Relaxed structures from a DFT study of Gd on Al's site in GaAl3P4 (P-43m)

They can include metastable forms and reference structures, such as a clean host or a free molecule. Learned potentials proposed many of the starting structures, and made any amorphous part.

A periodic cell (Al17Ga6GdP24, charge +2, net moment 2 μB), relaxed in DD-RSH-CAM with forces of up to 0.11 eV/Å left:
48
Lattice="-5.4726 -5.4726 5.4726 -5.4726 5.4726 5.4726 -5.4726 0 -10.9453" pbc="T T T"
P -7.106 1.049 -6.603
Al -8.224 -2.792 -5.464
Ga -5.405 -0.116 -5.42
Al -8.291 2.745 -5.427
P -9.597 -4.129 -4.101
P -6.85 -1.446 -4.087
P -9.607 1.331 -4.077
P -4.087 1.345 -4.116
Al -2.727 -0.036 -2.761
Al -8.105 0.051 -2.781
Al -10.967 2.735 -2.738
Gd -11.173 -2.559 -2.522
P -4.087 -1.386 -1.391
P -12.319 1.353 -1.395
P -6.789 1.4 -1.374
P -9.56 4.067 -1.408
P -9.302 -1.147 -1.152
Al -8.128 -2.799 0.043
Ga -5.459 -0.027 -0.03
Al -8.195 2.731 -0.031
Ga -10.97 0.061 0.053
P -12.313 -1.402 1.346
P -4.101 1.353 1.348
P -6.839 4.085 1.343
P -6.818 -1.356 1.381
P -9.553 1.406 1.377
Al -5.507 -2.771 2.72
Al -10.924 -2.749 2.692
Al -2.816 -0.111 2.667
Al -13.692 -0.017 2.701
Al -8.205 0.002 2.71
Al -5.469 2.732 2.685
Al -10.936 2.712 2.771
P -9.593 -1.359 4.038
P -6.859 1.404 4.048
P -6.847 -4.14 4.074
P -4.128 -1.453 4.099
P -12.325 1.333 4.073
P -4.103 4.075 4.066
Al -8.274 -2.801 5.367
Ga -10.951 -0.025 5.44
Ga -5.433 0.045 5.364
Al -8.205 2.733 5.458
Ga -5.471 5.457 5.455
P -7.091 -1.145 6.555
P -9.612 1.391 6.795
P -6.834 4.077 6.82
Al -8.291 0.064 8.202

A periodic cell (Al17Ga6GdP24, charge -2), relaxed in DD-RSH-CAM:
48
Lattice="-5.4726 -5.4726 5.4726 -5.4726 5.4726 5.4726 -5.4726 0 -10.9453" pbc="T T T"
P -7.041 1.168 -6.669
Al -8.163 -2.753 -5.49
Al -8.27 2.72 -5.454
Ga -5.458 -0.071 -5.432
P -9.397 -4.245 -4.204
P -6.843 -1.411 -4.058
P -9.599 1.372 -4.066
Gd -11.026 -2.712 -2.725
Al -5.469 -2.739 -2.692
Al -8.145 0.047 -2.734
Al -2.735 -0.014 -2.74
Al -10.959 2.734 -2.741
P -4.092 -1.37 -1.359
P -12.296 1.369 -1.394
P -6.796 1.416 -1.378
P -9.565 4.088 -1.389
P -9.36 -1.236 -1.232
Ga -10.929 0.007 0.011
Ga -5.475 -0.003 -0.001
Al -8.203 2.745 -0.015
Al -8.14 -2.73 0.06
P -12.289 -1.431 1.331
P -9.553 -4.116 1.363
P -1.378 -1.367 1.377
P -6.823 -1.344 1.424
P -9.58 1.407 1.383
P -4.089 1.362 1.363
P -6.848 4.103 1.358
Al -10.915 -2.729 2.708
Al -13.609 -0.075 2.733
Al -2.799 -0.064 2.74
Al -8.214 0.032 2.731
Al -5.464 2.737 2.697
Al -5.507 -2.74 2.767
P -6.866 -4.118 4.109
P -4.136 -1.425 4.132
P -9.595 -1.35 4.051
P -12.321 1.357 4.111
P -6.846 1.419 4.068
P -4.099 4.088 4.063
Al -8.261 -2.74 5.419
Ga -5.475 0.053 5.437
Ga -10.939 -0.005 5.469
Al -8.204 2.734 5.49
Ga -5.465 5.458 5.461
P -7.069 -1.175 6.659
P -9.63 1.428 6.842
Al -8.272 0.082 8.199
